| Compound | Symmetry | Case | Method | Remark | Result |
|---|---|---|---|---|---|
| TiGe2O6 | C2/c, no. 15 | electrons in the conduction band | HSE06+SOC | - | Seebeck coefficient at 600 K (doping 1e+18 per cm³) -743 μV/K; Seebeck coefficient at 600 K (doping 1e+19 per cm³) -545 μV/K; Seebeck coefficient at 600 K (doping 1e+20 per cm³) -349 μV/K; Seebeck coefficient at 600 K (doping 1e+21 per cm³) -167 μV/K |
| Al3GaP4 | P-43m, no. 215 | p-type transport | HSE06+SOC | - | Seebeck coefficient at 600 K (doping 1e+18 per cm³) 669 μV/K; Seebeck coefficient at 600 K (doping 1e+19 per cm³) 471 μV/K; Seebeck coefficient at 600 K (doping 1e+20 per cm³) 277 μV/K; Seebeck coefficient at 600 K (doping 1e+21 per cm³) 107 μV/K |
| alpha-ZrBaF6 | - | electrons in the conduction band | HSE06+SOC | The electrons are so heavy that they may hop rather than move in bands, which the calculation assumes | Seebeck coefficient at 600 K (doping 1e+18 per cm³) -782 μV/K; Seebeck coefficient at 600 K (doping 1e+19 per cm³) -584 μV/K; Seebeck coefficient at 600 K (doping 1e+20 per cm³) -386 μV/K; Seebeck coefficient at 600 K (doping 1e+21 per cm³) -192 μV/K |
| Rh2CaSi2 | I4/mmm, no. 139 | electrons in the conduction band | HSE06+SOC | - | Seebeck coefficient at 600 K (doping 1e+18 per cm³) 2 μV/K; Seebeck coefficient at 600 K (doping 1e+19 per cm³) 2 μV/K; Seebeck coefficient at 600 K (doping 1e+20 per cm³) 2 μV/K; Seebeck coefficient at 600 K (doping 1e+21 per cm³) 3 μV/K |
| La2TeO6 | P212121 | electrons | HSE06+SOC | - | Seebeck coefficient at 600 K (doping 1e+18 per cm³) -526 μV/K; Seebeck coefficient at 600 K (doping 1e+19 per cm³) -330 μV/K; Seebeck coefficient at 600 K (doping 1e+20 per cm³) -149 μV/K; Seebeck coefficient at 600 K (doping 1e+21 per cm³) -27 μV/K |
| RhBO3 | R-3c, no. 167 | p-type transport | HSE06+SOC | - | Seebeck coefficient at 600 K (doping 1e+18 per cm³) 856 μV/K; Seebeck coefficient at 600 K (doping 1e+19 per cm³) 658 μV/K; Seebeck coefficient at 600 K (doping 1e+20 per cm³) 460 μV/K; Seebeck coefficient at 600 K (doping 1e+21 per cm³) 262 μV/K |
| HgK2O2 | I4/mmm, no. 139 | p-type transport | HSE06+SOC | - | Seebeck coefficient at 600 K (doping 1e+18 per cm³) 788 μV/K; Seebeck coefficient at 600 K (doping 1e+19 per cm³) 590 μV/K; Seebeck coefficient at 600 K (doping 1e+20 per cm³) 393 μV/K; Seebeck coefficient at 600 K (doping 1e+21 per cm³) 206 μV/K |
| Sn2OF2 | C2/m, no. 12 | electrons in the conduction band | r2SCAN+SOC | - | Seebeck coefficient at 600 K (doping 1e+18 per cm³) -608 μV/K; Seebeck coefficient at 600 K (doping 1e+19 per cm³) -412 μV/K; Seebeck coefficient at 600 K (doping 1e+20 per cm³) -232 μV/K; Seebeck coefficient at 600 K (doping 1e+21 per cm³) -102 μV/K |
| In2O3 | Pbcn, no. 60 | p-type transport | r2SCAN+SOC | The undoped crystal's own electrons and holes change the coefficient by 10 μV/K or more up to 10¹⁸ per cm³ at 900 K, and the second set's often at heavier doping and lower temperature too. Those values hang on the gap, and on giving electrons and holes the same relaxation time. r2SCAN usually makes a gap too narrow. HSE06 gives these bands a gap of 2.48 eV; The holes are so heavy that they may hop rather than move in bands, which the calculation assumes | Seebeck coefficient at 600 K (doping 1e+18 per cm³) 892 μV/K; Seebeck coefficient at 600 K (doping 1e+19 per cm³) 694 μV/K; Seebeck coefficient at 600 K (doping 1e+20 per cm³) 495 μV/K; Seebeck coefficient at 600 K (doping 1e+21 per cm³) 298 μV/K |
| CdBeGe2As4 | I-4, no. 82 | electrons in the conduction band | r2SCAN+SOC | The undoped crystal's own electrons and holes change the coefficient by 10 μV/K or more up to 10¹⁹ per cm³ at 900 K, and the second set's often at heavier doping and lower temperature too. Those values hang on the gap, and on giving electrons and holes the same relaxation time. r2SCAN usually makes a gap too narrow. HSE06 gives these bands a gap of 0.91 eV | Seebeck coefficient at 600 K (doping 1e+18 per cm³) -460 μV/K; Seebeck coefficient at 600 K (doping 1e+19 per cm³) -277 μV/K; Seebeck coefficient at 600 K (doping 1e+20 per cm³) -120 μV/K; Seebeck coefficient at 600 K (doping 1e+21 per cm³) -72 μV/K |
| CsHSeO4 | P21/c, no. 14 | electrons in the conduction band | HSE06+SOC | - | Seebeck coefficient at 600 K (doping 1e+18 per cm³) -506 μV/K; Seebeck coefficient at 600 K (doping 1e+19 per cm³) -310 μV/K; Seebeck coefficient at 600 K (doping 1e+20 per cm³) -133 μV/K |
| TiNaCsO3 | Cmcm, no. 63 | electrons in the conduction band | HSE06+SOC | - | Seebeck coefficient at 600 K (doping 1e+18 per cm³) -679 μV/K; Seebeck coefficient at 600 K (doping 1e+19 per cm³) -481 μV/K; Seebeck coefficient at 600 K (doping 1e+20 per cm³) -288 μV/K; Seebeck coefficient at 600 K (doping 1e+21 per cm³) -120 μV/K |
| CuSi2P3 | Imm2 | holes | HSE06+SOC | - | Seebeck coefficient at 600 K (doping 1e+18 per cm³) -6 μV/K; Seebeck coefficient at 600 K (doping 1e+19 per cm³) 239 μV/K; Seebeck coefficient at 600 K (doping 1e+20 per cm³) 186 μV/K; Seebeck coefficient at 600 K (doping 1e+21 per cm³) 40 μV/K |
| TiSrGe2O7 | C2, no. 5 | electrons in the conduction band | r2SCAN+SOC | The electrons are so heavy that they may hop rather than move in bands, which the calculation assumes | Seebeck coefficient at 600 K (doping 1e+18 per cm³) -801 μV/K; Seebeck coefficient at 600 K (doping 1e+19 per cm³) -603 μV/K; Seebeck coefficient at 600 K (doping 1e+20 per cm³) -404 μV/K; Seebeck coefficient at 600 K (doping 1e+21 per cm³) -202 μV/K |
| HfAsO4F | C2/m, no. 12 | p-type transport | r2SCAN+SOC | The holes are so heavy that they may hop rather than move in bands, which the calculation assumes | Seebeck coefficient at 600 K (doping 1e+18 per cm³) 836 μV/K; Seebeck coefficient at 600 K (doping 1e+19 per cm³) 638 μV/K; Seebeck coefficient at 600 K (doping 1e+20 per cm³) 439 μV/K; Seebeck coefficient at 600 K (doping 1e+21 per cm³) 239 μV/K |
| Ag2HgSnSeS3 | Cm | holes | HSE06+SOC | - | Seebeck coefficient at 600 K (doping 1e+18 per cm³) 634 μV/K; Seebeck coefficient at 600 K (doping 1e+19 per cm³) 438 μV/K; Seebeck coefficient at 600 K (doping 1e+20 per cm³) 257 μV/K; Seebeck coefficient at 600 K (doping 1e+21 per cm³) 128 μV/K |
| Ag3SbSe2S2 | C2, no. 5 | electrons in the conduction band | r2SCAN+SOC | The undoped crystal's own electrons and holes change the coefficient by 10 μV/K or more up to 10¹⁸ per cm³ at 900 K, and the second set's often at heavier doping and lower temperature too. Those values hang on the gap, and on giving electrons and holes the same relaxation time. r2SCAN usually makes a gap too narrow. HSE06 gives these bands a gap of 1.07 eV | Seebeck coefficient at 600 K (doping 1e+18 per cm³) -376 μV/K; Seebeck coefficient at 600 K (doping 1e+19 per cm³) -196 μV/K; Seebeck coefficient at 600 K (doping 1e+20 per cm³) -75 μV/K |
| In4Ba3O9 | R32, no. 155 | electrons in the conduction band | HSE06+SOC | - | Seebeck coefficient at 600 K (doping 1e+18 per cm³) -419 μV/K; Seebeck coefficient at 600 K (doping 1e+19 per cm³) -227 μV/K; Seebeck coefficient at 600 K (doping 1e+20 per cm³) -78 μV/K |
| WO3 | Pnma, no. 62 | p-type transport | HSE06+SOC | - | Seebeck coefficient at 600 K (doping 1e+18 per cm³) 860 μV/K; Seebeck coefficient at 600 K (doping 1e+19 per cm³) 662 μV/K; Seebeck coefficient at 600 K (doping 1e+20 per cm³) 464 μV/K; Seebeck coefficient at 600 K (doping 1e+21 per cm³) 269 μV/K |
| SnHfSrBaO6 | F-43m, no. 216 | p-type transport | r2SCAN+SOC | - | Seebeck coefficient at 600 K (doping 1e+18 per cm³) 806 μV/K; Seebeck coefficient at 600 K (doping 1e+19 per cm³) 608 μV/K; Seebeck coefficient at 600 K (doping 1e+20 per cm³) 410 μV/K; Seebeck coefficient at 600 K (doping 1e+21 per cm³) 214 μV/K |
| Ti2CaO5 | C2, no. 5 | p-type transport | r2SCAN+SOC | The holes are so heavy that they may hop rather than move in bands, which the calculation assumes | Seebeck coefficient at 600 K (doping 1e+18 per cm³) 744 μV/K; Seebeck coefficient at 600 K (doping 1e+19 per cm³) 546 μV/K; Seebeck coefficient at 600 K (doping 1e+20 per cm³) 347 μV/K; Seebeck coefficient at 600 K (doping 1e+21 per cm³) 140 μV/K |
| Ba2Si3O8 | P21/c, no. 14 | p-type transport | HSE06+SOC | The holes are so heavy that they may hop rather than move in bands, which the calculation assumes | Seebeck coefficient at 600 K (doping 1e+18 per cm³) 790 μV/K; Seebeck coefficient at 600 K (doping 1e+19 per cm³) 592 μV/K; Seebeck coefficient at 600 K (doping 1e+20 per cm³) 393 μV/K; Seebeck coefficient at 600 K (doping 1e+21 per cm³) 198 μV/K |
| PtZnF6 | R-3, no. 148 | electrons in the conduction band | r2SCAN+SOC | - | Seebeck coefficient at 600 K (doping 1e+18 per cm³) -796 μV/K; Seebeck coefficient at 600 K (doping 1e+19 per cm³) -598 μV/K; Seebeck coefficient at 600 K (doping 1e+20 per cm³) -400 μV/K; Seebeck coefficient at 600 K (doping 1e+21 per cm³) -205 μV/K |
| monoclinic MoY2O6 | - | electrons in the conduction band | r2SCAN+SOC | The electrons are so heavy that they may hop rather than move in bands, which the calculation assumes | Seebeck coefficient at 600 K (doping 1e+18 per cm³) -809 μV/K; Seebeck coefficient at 600 K (doping 1e+19 per cm³) -610 μV/K; Seebeck coefficient at 600 K (doping 1e+20 per cm³) -412 μV/K; Seebeck coefficient at 600 K (doping 1e+21 per cm³) -211 μV/K |